DFT results

Within DFT (r2SCAN), an O atom (bonded to 3 In and 1 Ga; 3.34 Å from the defect) at an O vacancy holding two H (charge 0; as one H on metal and a hydroxyl; the missing O was bonded to 3 In; nearest metals In at 2.0 Å, In at 2.1 Å, In at 2.3 Å, Zn at 3.0 Å and Zn at 3.2 Å) in amorphous InGaZnO4 (remark: not checked against measurements; a learned potential made the glass; it may ionize in a larger cell; includes a lasting rearrangement of the glass; with the core hole its sign may differ) is found to have an initial-state O 1s core-level binding energy shift relative to the O average in the defect-free film of 0.79 eV and an initial-state O 1s core-level binding energy shift relative to the same atom in the defect-free structure of 0.11 eV.